rev-vdW-DF2 run on Ru substituting for one Cu atom at a depth of 1.2 Å in Cu(110) finished: Ru height above the topmost atoms of the clean surface = -1.13 Å, Ru displacement from the ideal lattice site = 0.03 Å, r(Ru–nearest Cu) = 2.53 Å, Bader charge on Ru = -0.20 e, largest atomic displacement in the host lattice = 0.07 Å
rev-vdW-DF2 run on Ru substituting for one Mo atom at a depth of 1.4 Å in Mo(100) finished: Ru height above the topmost atoms of the clean surface = -1.39 Å, Ru displacement from the ideal lattice site = 0.15 Å, r(Ru–nearest Mo) = 2.51 Å, Bader charge on Ru = -0.71 e, largest atomic displacement in the host lattice = 0.07 Å
rev-vdW-DF2 run on Ru_Si in TaSi2(10-12) (Si-terminated, top-plane site), Ru moves off-site on relaxation finished: Ru height above the topmost atoms of the clean surface = 0.09 Å, Ru displacement from the ideal lattice site = 1.10 Å, r(Ru–nearest Si) = 2.31 Å, r(Ru–nearest Ta) = 2.52 Å, Bader charge on Ru = -0.92 e, largest atomic displacement in the host lattice = 0.26 Å
rev-vdW-DF2 run on one Ru dopant at a first-layer Pt lattice site of the Pt(111) slab finished: Ru height above the topmost atoms of the clean surface = -0.16 Å, Ru displacement from the ideal lattice site = 0.16 Å, r(Ru–nearest Pt) = 2.67 Å, Bader charge on Ru = 0.43 e, largest atomic displacement in the host lattice = 0.04 Å